First-principles data

H-covered Si(001)-2×1 with rebonded SB steps, reaction SiCl2(g) + H* → SiHCl2* (insertion in a surface bond) at a surface Si atom that is rebonded to a step, 4.73 nm² cell / HSE06-D3(BJ)//r2SCAN+rVV10 (remark: not checked against measurements) / forward reaction barrier from the adsorbed state: 0.82 eV / E_TS relative to separated reactants: -0.18 eV / energy barrier of the reverse step: 2.04 eV / max(E_j − E_i) over all states i and later states j of the reaction path: 0.82 eV
bare α-quartz SiO2(0001), closed by siloxane bridges, etch step (*O)4Si + HF(g) + NH3(g) → (*O)3SiF + *OH + NH3(g) (HF breaking the Si-O back bond, with NH3 as the proton's relay), 1.44 nm² cell / HSE06-D3(BJ)//r2SCAN+rVV10 with a ωB97M-V cluster correction (remark: r2SCAN+rVV10 missed its lab check on barriers; the products lie above the transition state; the saddle covers only part of the step) / ΔE‡ relative to the adsorbed reactants: 0.19 eV / TS energy relative to isolated reactants: -0.70 eV
β-Si₃N₄(0001) bearing 6.0 NH₂ groups and 6.0 NH groups per nm², reaction N-H* + Zr(NMe2)4 → N-Zr(NMe2)3* + HNMe2 (first ligand exchange), surface cell area 1.50 nm² / r2SCAN+rVV10 (remark: this method missed its lab check on barriers) / forward reaction barrier from the adsorbed state: 0.69 eV / E_TS relative to separated reactants: -0.24 eV / reverse barrier height with respect to the products in their adsorbed state: 0.56 eV / effective energy barrier including the desorption step (largest climb from any state to any later state): 0.69 eV
clean silicon (001) surface with a 2×1 reconstruction, reaction Si3H8(g) → SiH(SiH3)2* + H* (dissociative adsorption; SiH(SiH3)2 goes to the Ge atom and H to the Si atom) at the two atoms of one dimer (bare Si and bare Ge), surface cell area 2.36 nm² / HSE06-D3(BJ)//r2SCAN+rVV10 (remark: r2SCAN+rVV10 missed its lab check on barriers) / forward reaction barrier from the adsorbed state: 0.35 eV / E_TS relative to separated reactants: -0.74 eV / energy barrier of the reverse step: 2.03 eV / max(E_j − E_i) over all states i and later states j of the reaction path: 0.35 eV